Computed values

monoclinic Sc₆Sb₅Se in C2/m, monoclinic, (010) surface, 6.1 Å thick layer | SOGGA | calculated energy band gap: 0.00 eV
orthorhombic BSF in Amm2, orthorhombic, neutral interstitial Li, 24-site supercell, all Δμ = 0 relative to the elemental phases | PET-OMat-S+D3(BJ) (machine-learned potential) | formation enthalpy: -0.99 eV
kesterite ZnCu₂GeTe₄, Ca at the Zn position, on 1 of 4 sublattice sites | HSE06 hybrid DFT (remark: doubtful) | calculated maximum bandgap in the neighbourhood of the Fermi energy: 0.797 eV
monoclinic silver mercury selenide Ag₂HgSe₂ in C2/m, monoclinic, neutral interstitial F, 35-site supercell, all Δμ = 0 relative to the elemental phases | r²SCAN+D3(BJ) | formation enthalpy: -1.81 eV
PdPtSe2O6 in P-1 | mBEEF | electron band mass: 1.53 m₀
Sr2ZnGa2 in C2/m, neutral Ga vacancy (9-fold site), 30-atom cell, from the pure elements | PET-OMAD-S (machine-learned potential) | formation enthalpy: 1.13 eV
rhombohedral magnesium zirconium nitride MgZr₂N in R3m, rhombohedral, (11-20) surface, 4.9 Å thick layer | r2SCAN meta-GGA | electron work function: 3.32 eV
trigonal strontium scandium titanium oxide Sr₃ScTi₂O₉ in P-3m1, trigonal | HSE12s | N(E) within ~0.4 eV of EF: 0.337 states/eV per atom
rhombohedral hafnium gallium nitride Hf₂GaN in R-3m, rhombohedral, (11-20) surface, 7.9 Å thick layer | BLYP | electron work function: 2.79 eV
tetragonal intermetallic Ir₅Rh₄Co in P4/mmm, tetragonal | r2SCAN meta-GGA | magnetic moment per atom: 0.24 Bohr magnetons per atom
tetragonal intermetallic Zr₈Cu₂FeNi in P422, tetragonal | r²SCAN+rVV10 | formation enthalpy: -0.11 eV/atom
trigonal scandium(III) selenide in P-3m1, trigonal | SCAN+rVV10 | atomic volume: 24.6 Å^3/atom
Ca3Cu2O4Br2 in I4/mmm, sheet, 1 layer | PBEsol+DMFT | largest long-lived d-shell local moment in the paramagnetic state: 0.471 Bohr magnetons | largest equal-time local magnetic moment of any d shell: 0.858 Bohr magnetons | quasiparticle mass enhancement 1/Z: 4.368
La4Zn2In in R-3m | SevenNet-0 (machine-learned potential) | lowest zone-centre optic mode frequency (negative when imaginary): 39.36 cm⁻¹
tetragonal intermetallic Pd₂CuIn in P4/mmm, tetragonal, neutral interstitial B, 32 atoms/cell | HISS | N(E) within ~0.4 eV of EF: 0.225 states/eV per atom
tetragonal intermetallic Ti₂CoZn in P4/mmm, tetragonal, (110) surface, 4.2 Å thick layer | HISS | electron work function: 4.47 eV
PbFe2SnO6 in Pmn21 | SevenNet-l3i5 (machine-learned potential) (remark: not the ground state) | incompressibility: 146 GPa
hexagonal titanium molybdenum boride TiMoB₄ in P6/mmm, hexagonal, neutral B monovacancy, 24-site supercell, all Δμ = 0 relative to the elemental phases | r²SCAN-L | formation enthalpy: 0.58 eV
tetragonal intermetallic Mg₂Rh₃In in P4/mmm, tetragonal | DFT (PBEsol) | calculated energy band gap: 0.00 eV
tetragonal barium silver gallium germanide BaAgGaGe₂ in I-4m2, tetragonal, (100) surface, 9.2 Å thick layer | r2SCAN meta-GGA | N(E) within ~0.2 eV of EF: 0.363 states/eV per atom
monoclinic TiZrSe₃Te in Pm, monoclinic | TM | N(E) within ~0.4 eV of EF: 0.325 states/eV per atom
rhombohedral potassium azide in R-3m, rhombohedral, (11-20) surface, 4.1 Å thick layer | SCAN+rVV10 | E_vac − E_VBM: 5.41 eV
tetragonal Ir₅Mg₂B₂As in P4/mbm, tetragonal, F at the B position, on 1 of 12 sublattice sites | HSE06 hybrid DFT | N(E) within ~0.4 eV of EF: 0.187 states/eV per atom
Hf5Zn in P4/mmm, (110) surface, 8.9 Å film | HSE06 hybrid DFT | calculated energy band gap: 0.00 eV
monoclinic MnPSe₄ in C2/m, monoclinic | r²SCAN+rVV10 (remark: doubtful: it includes the strain energy of another functional's geometry) | formation enthalpy: -0.33 eV/atom
cubic intermetallic WMnRu₂ in Fm-3m, cubic, Hf at the W position, on 1 of 8 sublattice sites | DFT (PBEsol) | N(E) within ~0.4 eV of EF: 0.609 states/eV per atom | spin polarization ratio near the Fermi energy: 34.34 % | net spin magnetisation per cell: 35.3 Bohr magnetons | largest atomic spin magnetic moment: 3.530 Bohr magnetons
tetragonal magnesium cadmium zinc oxide Mg₂CdZnO₄ in P-4m2, tetragonal | r2SCAN meta-GGA | lattice constant a: 3.307 Å | lattice constant c: 9.372 Å
tetragonal intermetallic TaPtNiCu in I-4m2, tetragonal | SevenNet-0 (machine-learned potential) (remark: without LO-TO splitting) | highest optical phonon frequency at Γ: 204 cm⁻¹
Zr2TiC in P-6m2, N substituting for C, 1 in 8 | HSE06 hybrid DFT (remark: doubtful: it includes the strain energy of another functional's geometry) | substitutional energy: -1.77 eV
hexagonal intermetallic TaNi₇ in P-6m2, hexagonal, Pd at the Ni position (site 1 of 3), on 1 of 21 sublattice sites | r2SCAN meta-GGA | lattice constant a: 5.069 Å | lattice constant c: 4.101 Å | doped-site bond distance d_avg, averaged over the 12 nearest neighbours: 2.563 Å | ΔV_atom/V_atom: 1.523 %
monoclinic cadmium mercury sulfide CdHg₁₁S₁₂ in Pm, monoclinic | Stillinger-Weber (force field) | incompressibility: 68 GPa
HfSnS2Te2 in P2/m, sheet, 2 layers | DFT-LDA (remark: doubtful) | electron work function: 5.67 eV